Calculations on the reaction Ru(tmm)(CO)3 → Ru(tmm)(CO)3* (between the inhibitors; Ru(tmm)(CO)3 = tricarbonyl(trimethylenemethane)ruthenium) at a full inhibitor layer of trimethylamine (bound by NMe3 → C3H8N* + ½ H2; 3.2 per nm²), less one molecule per cell, on clean Ru(0001) surface (slab cell with a surface area of 1.57 nm²) with optB88-vdW//r2SCAN+rVV10 (remark: not checked against measurements; other bonds change too) yield a reaction energy (from the separated reactants to the adsorbed products) of -2.68 eV. With RPBE//r2SCAN+rVV10, we obtain for the etch step *MoOCl + *Cl → MoOCl2(g) (the Mo is an adatom, and takes Cl from the terrace) on Mo(110) with 5.4×10¹⁴ cm⁻² Cl adsorbed on the terrace (A = 1.12 nm² per surface cell) (remark: not checked against measurements; the open-shell product is less sure) a reaction energy (to the separated products) of 2.60 eV and a desorption energy of the gaseous product of 2.63 eV. Calculations on the reaction Rh(EtCp)(chd)* + O* → Rh(cyclo[C(CHCH3)CHCHCHCH])(chd)* + OH* on Rh(211) (chd: 1,3-cyclohexadiene) with optB88-vdW//rev-vdW-DF2 (remark: this method puts whole depositions too far uphill) yield a reaction energy (each species adsorbed separately) of -1.48 eV. With rev-vdW-DF2//r2SCAN+rVV10, we obtain for the reaction O-Hf(C5H5)(NMe2)2* + O → O-Hf(C5H5)(NMe2)(NMeCH2)* + OH (hydrogen abstraction by a radical; following O-H* + HfCp(NMe2)3 → O-Hf(C5H5)(NMe2)2* + HNMe2; the grafted Hf is bonded to one O of the surface) on silanol-terminated SiO$_2$(101) in the α-cristobalite structure, α$_{OH}$ = 4.9 OH/nm² (single silanols only) (lateral cell area of 1.63 nm²) (remark: not checked against measurements) a reaction energy (from the separated reactants to the separated products) of -0.73 eV and a reaction energy (from the separated reactants to the separated products, at the best site found) of -0.78 eV.